Computed values

* wurtzite zinc oxide [P63mc], vacancy–magnesium defect pair (V(Zn)–Mg(Zn)), charge 0, spin 1, about C1 symmetry, nucleus: Zn with 4 O at 1.94 to 2.01 Å, 5.31 Å from the atom with the most spin: DD-PBE0 on HSE06 geometries (remark: the isotropic part lacks core polarization) isotropic hyperfine coupling constant of ⁶⁷Zn -8.88 MHz, axial component (A∥ − A_iso)/2 of the ⁶⁷Zn hyperfine tensor -0.84 MHz